Simulation summary

* I2La2Te (space group R-3m): r2SCAN+rVV10 calculated density 5.67 g/cm^3, E_compound − E_competing phases -5 meV per atom, atomization energy per atom 4.51 eV per atom, DOS(EF) 0.51 per eV per atom
* Ba2ScAlTe5 (space group Cmc21): r2SCAN+rVV10 average volume per atom 34.3 Å³/atom
* CoF6Na2 (space group P-31m): r2SCAN+U largest site-resolved magnetic moment 0.89 μ_B, saturation magnetic polarisation Js 0.00 T, FM stabilisation energy against the most favourable competing order -2 meV per magnetic atom
* FIPb (space group Pnma): r2SCAN calculated density 7.01 g/cm^3, E_compound − E_competing phases 13 meV per atom, atomization energy per atom 3.31 eV per atom
* F2Fe (space group P-3m1): r2SCAN+rVV10 largest site-resolved magnetic moment 3.45 μ_B, saturation magnetic polarisation Js 0.00 T [lab value: F2Fe (P42/mnm): ordered moment = 4 μB (for Fe, 23 K); F2Fe (amorphous): saturation moment per atom = 1.3 μB (film, approximate; saturated at high field, below 21 K, magnetization)]
* Hf3Ir3Ta2 (space group P63/mcm): PBE average volume per atom 18.4 Å³/atom
* Bi2F4FeO2 (space group Cmce): r2SCAN+U average volume per atom 13.3 Å³/atom
* rhombohedral CaO4U: HSE06 computed VBM–CBM gap 3.83 eV
* La2MgO4 (space group Cmce): DD-r2SCANH with spin-orbit coupling computed VBM–CBM gap 5.46 eV
* Na4TlF5 (space group R-3m): r2SCAN+rVV10 computed minimum direct energy gap 2.60 eV
* Bi2K2Pd (space group Cmcm): r2SCAN ΔEf -0.38 eV per atom
* AlLa2O6Sc (space group P21/c): r2SCAN bulk elastic modulus 178 GPa